DFT results

Li2Cu5Zn5 (C2/m) was studied in r²SCAN, where its formation energy equals -0.1 eV/atom.

Within r2SCAN+rVV10, KTmS2 (R-3m) is found to have a formation energy of -2.2 eV/atom.

Within r²SCAN, Sr2RuTaO6 (P21/c) is found to have a formation energy of -2.8 eV/atom.

SrCa2Mg (Cmcm) was studied in r²SCAN, where its formation energy equals 0.0 eV/atom.